Simulation summary

DFT-HSE06 gives Ga2LiPN4 [I-4, #82] a calculated lowest direct bandgap of 4.83 eV.
DFT-HSE06 gives BeCN2 [Pnma] a calculated lowest direct bandgap of 3.96 eV.
DFT-HSE06 gives Cr2Te3O9 [P6_3/m, #176] a calculated lowest direct bandgap of 4.53 eV and a bandgap calculated with spin–orbit coupling (SOC) of 4.34 eV.
DFT-HSE06 gives beta-dicalcium silicate [P2_1/c, #14] a calculated lowest direct bandgap of 6.65 eV.
DFT-HSE06 predicts that NiBi2O4 [P4/ncc, #130] has a calculated lowest direct bandgap of 2.61 eV.
DFT-HSE06 gives SnCa3Se4 [Cmmm, #65] a calculated lowest direct bandgap of 2.42 eV, a crystal density of 4.31 g/cm^3 and an energy above the convex hull of competing phases of 36 meV per atom.
DFT-HSE06 predicts that Cu2SiTe3 [Cc, #9] has a calculated lowest direct bandgap of 1.00 eV and a bandgap calculated with spin–orbit coupling (SOC) of 0.67 eV.
DFT-HSE06 predicts that ordered BaGe1.25Si0.75O5 [P1, #1] has a calculated lowest direct bandgap of 5.57 eV, a crystal density of 4.23 g/cm^3 and an energy above the convex hull of competing phases of 26 meV per atom.